{"formula": "Mo₂W", "sg": "I4/mmm", "xc": "DFT-r2SCAN", "imaginary dielectric function ε2 (interband only) at 0.5 eV": 23, "imaginary dielectric function ε2 (interband only) at 0.75 eV": 22, "imaginary dielectric function ε2 (interband only) at 1 eV": 21, "imaginary dielectric function ε2 (interband only) at 1.25 eV": 18, "imaginary dielectric function ε2 (interband only) at 1.5 eV": 20, "imaginary dielectric function ε2 (interband only) at 2 eV": 28}